{"compound": "AuCu3-type LaSn3", "system": "ε_[001] = +0.75%, uniaxial", "method": "DFT (LDA)", "remark": "doubtful", "density of electronic states g(E) within roughly 0.2 eV on either side of the Fermi level [states/eV per atom]": 0.605}
{"compound": "Cs4ZnCl6", "space_group": "Im-3m", "system": "at 1.5 GPa", "method": "DFT (PBEsol)", "lattice constant a [Å]": 9.276, "crystal density [g cm⁻³]": 3.369, "average nearest-neighbor distance [Å]": 2.784, "minimum first-shell distance around Cs [Å]": 3.284, "largest Cs–ligand distance in the first coordination shell [Å]": 3.284, "relative volume change [%]": -9.425}
{"compound": "YVSe2Te2", "space_group": "P-6m2", "method": "PBE+D3(BJ)", "remark": "not the ground state", "volume per atom [Å3/atom]": 25.3}
{"compound": "cubic SrHfO3", "space_group": "Pm-3m", "method": "vdW-DF-cx", "computed band-gap energy [eV]": 3.62, "measured": "band gap = 6.1 eV (cubic perovskite)"}
{"compound": "Ru2IrNi", "space_group": "Pmm2", "system": "ε_[100] = +1%, uniaxial", "method": "DFT (PBEsol)", "volume per atom [Å3/atom]": 13.0}
{"compound": "Ba2BiTaO6", "space_group": "Amm2", "system": "keeping the Pb2BiTaO6 lattice", "method": "r2SCAN+rVV10", "remark": "doubtful", "electron band mass [mₑ]": 3.36}
{"compound": "rocksalt TiN", "system": "[110] axis strained by +1%, remaining dimensions unchanged", "method": "MEAM (force field)", "lowest optical phonon frequency at Γ (imaginary shown as negative) [cm⁻¹]": 530.0}
{"compound": "half-Heusler TiNiGe", "space_group": "F-43m", "method": "DFT (PBE)", "lowest optical phonon frequency at Γ (imaginary shown as negative) [cm⁻¹]": 234.8}